First-principles data

r²SCAN run on P_Al at the (112)[1-10] symmetric tilt grain boundary in θ-CuAl2, most stable site, one solute atom per 0.83 nm² finished: shortest P-Cu distance from the solute = 2.32 Å, shortest P-Al distance from the solute = 2.36 Å, Voronoi volume of the P solute = 14.6 Å³